{"formula": "ZnEt2 adsorbed on fluorinated β-Ga2O3(010), with 2.9 terminal F and 8.7 bridging F per nm²", "case": "intact molecule, surface coverage 0.73 nm^-2", "xc": "r2SCAN+rVV10", "remark": "the surface is metastable, as it has a lower form; at best metastable, as a reacted form is lower in r2SCAN+rVV10; a bond of the surface opens", "shortest bond from adsorbate Zn to surface Ga [angstrom]": 2.79, "shortest bond from adsorbate Zn to surface F [angstrom]": 2.04, "shortest bond from adsorbate C to surface Ga [angstrom]": 2.11, "largest change in d(Zn–C) from the free to the adsorbed molecule [angstrom]": 0.275, "largest change in carbon-carbon bond length on adsorption [angstrom]": 0.028, "largest change in d(C–H) from the free to the adsorbed molecule [angstrom]": 0.012}